Calculated properties

[PBEsol] Q³ α-cristobalite SiO₂(101) surface (4.9 SiOH nm⁻²), band of the Si-O stretch of O bonded to C and Si (mixed with the symmetric Si-C stretch of CH3 bonded to Si; one mode per cell) at the reacting site after the step O-H* + SiMe3(OEt) → O-SiMe2(OEt)* + CH4, 1.6 nm² supercell (remark: not checked against measurements; the product may have lower forms): infrared intensity (per cell, field normal to the surface) = 9.1 km/mol